Computed values

Crystal, Space group, Case, Functional, Remark, Seebeck coefficient α for a doping density of 1e+18/cm³ at 300 K [μV/K], Seebeck coefficient α for a doping density of 1e+19/cm³ at 300 K [μV/K], Seebeck coefficient α for a doping density of 1e+20/cm³ at 300 K [μV/K], Seebeck coefficient α for a doping density of 1e+21/cm³ at 300 K [μV/K]
CaGe4O9, C2, valence-band holes, r²SCAN+SOC, "The holes are so heavy that they may hop rather than move in bands, which the calculation assumes", 818, 619, 421, 221
CaO3Sr2, P-3m1, valence-band holes, HSE06+SOC, -, 649, 452, 266, 124
Bi2O6Te, Cmce, negative charge carriers (e⁻), r²SCAN+SOC, -, -393, -204, -65, -29
AlCuSe4Si, I-4, negative charge carriers (e⁻), r²SCAN+SOC, -, -563, -365, -172, -55